1. amorphous phase of In-Ga-Zn-O with 5:1:6 cation stoichiometry, O atom (bonded to 4 In; 2.96 Å from the defect) at an O vacancy holding one H (charge +1; as H on metal; the missing O was bonded to 3 In; nearest metals In at 2.1 Å, In at 2.3 Å, In at 2.5 Å, Zn at 3.4 Å and In at 3.5 Å): r²SCAN (remark: not checked against measurements; a learned potential made the glass; without the cell's charged background, about 0.2 eV higher per unit of positive charge; with the core hole its sign may differ) initial-state O 1s binding-energy shift (relative to its element's mean in the defect-free film) 0.16 eV, initial-state O 1s binding-energy shift (relative to the same atom without the defect) 0.10 eV
2. gas-phase abstraction ScCp2Cl + SiCl3 → ScCp2 + SiCl4: ωB97X-D3(BJ) Sc-Cl distance (reacting bond in the first reactant) 2.37 Å, Sc-Cl Mayer bond order (reacting bond in the first reactant) 1.00, Hirshfeld charge on the Sc in the first reactant 0.44 e